crystal	case	theory	remark	result
isolated neutral H–Y atom pair	lowest state found, classical two-body scattering using the repulsive portion of V(R), COM collision energy	scalar-relativistic CCSD(T)	not checked against measurements	MTCS at 100 eV 1.11 Å²; MTCS at 300 eV 0.492 Å²; MTCS at 1000 eV 0.161 Å²; MTCS at 3000 eV 0.0506 Å²
a-In–Ga–Zn–O with cation ratio In:Ga:Zn = 3:1:2	O atom (bonded to 2 In and 1 Ga; 3.54 Å from the defect) at interstitial H (charge -1; as a hydroxyl; nearest metals Zn at 2.3 Å, Ga at 2.4 Å, Zn at 2.7 Å, In at 2.8 Å and Ga at 2.8 Å)	HSE06 on r2SCAN geometries	such values missed their lab check; a learned potential made the glass; it may ionize in a larger cell; metals trap two of the electrons, and in HSE06 such forms are almost never as stable as charge +1; includes a lasting rearrangement of the glass	electric quadrupole coupling constant C_Q of the O-17 nucleus -2.77 MHz
amorphous gallium-zinc oxide (1:5 Ga:Zn)	O atom (bonded to 1 Ga and 3 Zn; 3.00 Å from the defect) at interstitial H (charge -1; as H on metal; nearest metals Zn at 1.6 Å, Zn at 1.8 Å, Zn at 1.9 Å, Zn at 3.3 Å and Zn at 3.4 Å)	r2SCAN	such values missed their lab check; a learned potential made the glass; usually not the lowest form at this charge	electric quadrupole coupling constant C_Q of the O-17 nucleus -2.84 MHz; η (EFG) 0.28
fluorine incorporated in place of oxygen in an amorphous oxide of In, Ga and Zn in the atomic ratio 2:1:3	at an O site originally bonded to In at 2.05 Å, Zn at 2.16 Å, In at 2.28 Å, In at 2.29 Å, Fermi level at the conduction band minimum, against ½F2 and ½O2	DD-PBE0	a learned potential made the glass; not checked against measurements; one site in one model; the ion has left its site, so it's more like an interstitial near a neutral vacancy	E^f (q = -1) 0.94 eV